{"compound": "amorphous InGaZnO4 of low density (4.75 g/cm³)", "system": "In atom (bonded to 4 O; 3.83 Å from the defect) at an O vacancy holding one H (charge +1; as H on metal; the missing O was bonded to 3 In; nearest metals In at 2.0 Å, In at 2.2 Å, In at 2.3 Å, Ga at 3.2 Å and Zn at 3.6 Å)", "method": "r2SCAN meta-GGA", "remark": "such values missed their lab check, which had only other elements; a learned potential made the glass", "¹¹⁵In quadrupolar coupling constant C_Q [MHz]": -118, "electric-field-gradient (EFG) asymmetry η": 0.70}